Computed values

crystal & space group & system & theory & remark & ⁹¹Zr isotropic hyperfine coupling constant [MHz] \\
\hline
monoclinic ZrO2 & P21/c, #14 & Cl_O, charge +2, spin 1/2, on the O site with 3 Zr at a mean 2.09 Å, about C1 symmetry, nucleus: Zr with 6 O at 2.03 to 2.20 Å and 1 Cl at 2.48 Å, 4.2 Å from the atom with the most spin & HSE06 & this charge is never the stable one; the isotropic part is numerically unsure by about 3 MHz; the isotropic part lacks core polarization & 2.15 \\